First-principles data

At the rev-vdW-DF2 level, Sn substituting for Ag (site 1 of 2) in Ag3PS4 (Pmn21) (1 in 12) (remark: doubtful: it includes the strain energy of another functional's geometry) shows a substitution energy of 0.4 eV.
At the HSE06 level, a (010) slab of monoclinic NiV2S4 (nickel vanadium sulfide) (C2/m, no. 12) (slab thickness = 6.3 Å) shows a theoretical band gap of 0.0 eV.
At the GGA-PBEsol level, a neutral copper antisite on the gold site (11-fold site) in orthorhombic intermetallic Au4AgCu2 (Pbam, no. 55) (28-atom host supercell, chemical potentials taken from the elemental phases) shows a formation energy of 0.4 eV.
At the MACE-MPA-0 (machine-learned potential) level, a zirconium atom occupying a tantalum lattice site (3-fold site) in rhombohedral Ta2NbMoC3 (tantalum niobium molybdenum carbide) (R3m, no. 160) (1 of 8 replaced) shows a substitution energy of -0.3 eV.